## Co substituting for Ru at the Σ5 (210)[001] symmetric tilt grain boundary in CsCl-type RuAl, 0.84 solute atoms per nm²
PBEsol results
remark: not checked against measurements; the functionals disagree on the sign
segregation energy relative to the equivalent site in bulk RuAl (negative if bound), most stable site: 0.16 eV